Calculated properties

rhombohedral SbI3 (space group R-3) was studied in PBEsol, where its computed bandgap equals 2.0 eV. When SbI3 (R-3) is measured, the band gap is 2.3 eV.

Sn₃CdCs₂Se₈ (space group P2₁2₁2₁) was studied in r²SCANh, where its computed bandgap equals 2.3 eV. Experiment gives it a band gap of 2.16 eV (orthorhombic).